Calculated properties

rev-vdW-DF2 on r2SCAN+rVV10 geometries run on amorphous-phase Na2Si2O5, reaction Si-O + H2O → Si-OH + H-O of one molecule with one Si-O bond, at one 1.57 Å bond picked for a low transition state, with the attacked Si bonded to 4 O, and the leaving O to 1 Si and 3 Na at angles of 92°, 100° and 147° to the bond (remark: the same calculation in r2SCAN+rVV10 missed its lab check on reaction energies; a learned potential made the glass; other bonds change too; the search is unsure in glasses with a metal; the attacked bond doesn't fully break) finished: Δ_rE relative to the infinitely separated molecule and glass, negative if exoergic = -0.71 eV
optB88-vdW//rev-vdW-DF2 run on reaction Ni(CH3N(CH3)CH2C(CH3)O)(dmap)* → Ni(dmap)* + CH3N(CH3)CH2C(CH3)O* on Al/Ni-terminated NiAl(110), dmap: 1-dimethylamino-2-propoxide (remark: this method puts whole depositions too far uphill) finished: reaction energy with each species adsorbed separately = -0.23 eV